near-interface As dangling bond in Al<sub>2</sub>O<sub>3</sub>/In<sub>0.5</sub>Ga<sub>0.5</sub>As(110) with two As-Ga back bonds and one As-In back bond, 1.1 Å into the In0.5Ga0.5As from interface 2, the lower (110) face of In0.5Ga0.5As against Al2O3, total charge 0, reaction: As-H + H2O → As-OH + H2 by HISS (remark: one path at one site in one model; an end point may not be fully relaxed; not checked against measurements) => energy of the reaction end point, taking the isolated charge-neutral passivated site plus H<sub>2</sub>O(g) as zero 0.65 eV